{"compound": "FeGa2O4", "space_group": "I41/amd", "method": "r2SCAN+U", "total magnetic moment per atom [μB/atom]": 0.00}